When NaInSe2 (space group R-3m) is calculated with r2SCAN+rVV10, the maximum directional lattice thermal conductivity at room temperature from the Boltzmann transport equation with r2SCAN is 2.68 W m⁻¹ K⁻¹. When Ba<sub>2</sub>CN<sub>2</sub>F<sub>2</sub> (space group #64) (temperature: 300) is calculated with r2SCAN, the maximum directional lattice thermal conductivity at room temperature from the Boltzmann transport equation with r2SCAN is 2.87 W m⁻¹ K⁻¹, the mean κ<sub>lat</sub> at room temperature with no phonon–isotope scattering (r2SCAN phonon BTE) is 2.53 W m⁻¹ K⁻¹, the 4-phonon to total scattering rate ratio for heat-carrying modes (phonon BTE, r2SCAN, 300 K) is 17.5 %, the r2SCAN BTE mean free path Λ<sub>50</sub> at 50% thermal conductivity accumulation at room temperature is 25.0 nm, the κ<sub>L</sub> along a at room temperature (BTE, r2SCAN) is 1.92 W m⁻¹ K⁻¹ and the κ<sub>L</sub> along b at room temperature (r2SCAN, phonon BTE) is 2.79 W m⁻¹ K⁻¹.